Calculated properties

| Crystal | Space group | System | Theory | Remark | Fermi contact term for ⁶⁹Ga [MHz] | b(⁶⁹Ga) (axial hf term, A∥ = a + 2b) [MHz] |
|---|---|---|---|---|---|---|
| wurtzite GaN | P63mc | Re on Ga's site, charge +1, spin 1/2, about Cs symmetry, nucleus: Ga with 4 N at 1.93 to 1.98 Å, 3.28 Å from the atom with the most spin, mean of 2 alike | DD-PBE0 on HSE06 geometries | the isotropic part lacks core polarization | 57.3 | 3.61 |